DFT results

cassiterite (SnO2) by r²SCAN → formation energy -1.87 eV/atom [measured: formation enthalpy -138 kcal/mol (298 K)]
rhombohedral BiCoO3 (space group R3c), +2% biaxial strain in (0001), no Poisson relaxation by GGA-PBEsol (remark: doubtful) → energy relative to the unstrained cell 10.92 meV/atom
tetragonal TaCrN2 (space group P4/mmm) by optB88-vdW → computed band gap 0.00 eV
monoclinic ordered SbSBr0.25I0.75 (space group Pm), [001] axis strained uniaxially by +1% by PBE+D3(BJ) → electron effective mass 0.35 m_e
ZnCdSeTe (space group Pmm2) by GGA-PBEsol → volume 27.8 Å³/atom
tetragonal YSc2N3 (space group I4/mmm) by BLYP → lowest optical phonon at the zone centre (negative if imaginary) -49.70 cm⁻¹
monoclinic In3Al3P2As4 (space group Cm), +0.8% (010) biaxial strain by PBEsol+D3 → computed band gap 0.89 eV
tetragonal Sr2TiNbO6 (space group P4/mmm) by SevenNet-0 (machine-learned potential) → bulk modulus 163 GPa
tetragonal MnPdNi6 (space group P4/mmm) by LDA → magnetic moment 0.63 μB/atom
LaGdCuO4 (space group Cmcm) by HSE → largest spin moment on one atom 6.853 μB
trigonal ordered In0.25Ga0.75Te (space group P3m1), +3% biaxial strain in (0001), no Poisson relaxation by PBE+D3(BJ) → mean distance to the nearest neighbour 2.656 Å, shortest distance from Te to its first shell of neighbours 2.735 Å, longest distance from Te to its first shell of neighbours 2.842 Å
hexagonal ordered Co2In1.5Al3.5 (space group P63/mmc) by GGA-PBE → volume 15.3 Å³/atom
bulk Janus 3R-MoSSe, [11-20] axis strained uniaxially by -2% by MACE-MPA-0+D3(BJ) (machine-learned potential) → volume 18.4 Å³/atom
Ta5MoC6 (space group C2/m) by GGA-PBEsol → computed band gap 0.00 eV
tetragonal ordered InP0.5As0.5 (space group P-4m2), [001] axis strained uniaxially by +1.5% by PET-OMat-S (machine-learned potential) → lowest optical phonon at the zone centre (negative if imaginary) 59.76 cm⁻¹
rhombohedral TaNb2WCo8 (space group R3m), ferromagnetically ordered by GGA-PBE → lattice constant a 4.733 Å, lattice constant c 23.21 Å, density 11.30 g/cm³, mean distance to the nearest neighbour 2.485 Å